Calculated properties

Q: What does LDA give for the scandium zirconium titanium phosphide Sc2Zr3Ti3P4 (space group Pmm2) (1/1 SL)?
A: The computed band gap is 0.00 eV.

Q: What does r²SCAN give for Cs3Ag2I (space group P4/mmm)?
A: The density is 4.456 g/cm³, the mean distance to the nearest neighbour is 3.894 Å, the lattice constant a is 4.521 Å, the lattice constant c is 13.52 Å and the mean distance from Ag to its nearest neighbour is 3.844 Å.

Task: estimate the GGA-PBEsol result for intermetallic Mn2CoRhZn4 (space group P4/mmm) (1/1 SL).
Answer: volume 12.8 Å³/atom

Q: What does SevenNet-l3i5 (machine-learned potential) give for intermetallic MoCoRhAl3 (space group P4/mmm) (1/1 SL) (remark: doubtful: it relaxed to a cell whose proportions differ from the given one's by over 8%)?
A: The energy of formation is -0.57 eV/atom.